Computed values

## Ta₂AlC in P6₃/mmc, under 15 GPa pressure
HSE results
average volume per atom: 13.4 Å3/atom

## C12Br8N4S2 in C2/m, on the lattice of C12Cl8N4S2
HISS+SOC results
remark: doubtful: the gap is so narrow that the bands may be crossed or inverted
calculated smallest direct gap: 0.055 eV

## NbVI₆ in P3̄1m
DFT-LDA results
net magnetization: 0.37 Bohr magnetons per atom

## Zr₃Ru₂Pt in P4/mmm
HSE results
remark: doubtful
D(E) averaged from about 0.2 eV below to about 0.2 eV above EF: 0.465 states/eV per atom

## BaAgCuBi2 in P4/nmm, on the lattice of BaAgCuSb2
HSE12 results
calculated energy gap: 0.00 eV

## BaCaRuAlO6 in F-43m
GGA-PBEsol results
remark: not the ground state
average volume per atom: 11.5 Å3/atom

## WPd in P4/nmm
r²SCAN results
formation energy per atom: 0.16 eV per atom

## K₅PdAgO₂ in P4/mmm, under uniaxial strain of +1% in the [001] direction
GGA-PBEsol results
average volume per atom: 28.7 Å3/atom

## Ru₃Al₂Si in Cmmm, ε_biax = +3% in the (100) plane
r2SCAN+rVV10 results
D(E) averaged from about 0.2 eV below to about 0.2 eV above EF: 0.579 states/eV per atom

## Hf₃TiC₂O₂ in P3̄m1
SevenNet-l3i5 (machine-learned potential) results
formation energy per atom: -1.73 eV per atom

## ordered InP₀.₆Sb₀.₄ in Imm2, ε_biax = +4.5% in the (001) plane
GGA-PBEsol results
average volume per atom: 29.7 Å3/atom

## Cu₄Cd₂HfSnS₈ in Amm2, under uniaxial strain of -1.6% in the [100] direction
HSE results
longest Hf bond length in the first coordination shell: 2.398 Å
average lateral strain: 0.556 %